formula & system & experimental value & functional & calculated smallest direct gap [eV] \\
\hline
chalcopyrite magnesium silicon phosphide & +2% uniaxial deformation along [110], cell otherwise fixed & unstrained MgSiP2 (chalcopyrite, I-42d): band gap = 2.03 eV & DFT-r2SCAN & 1.610 \\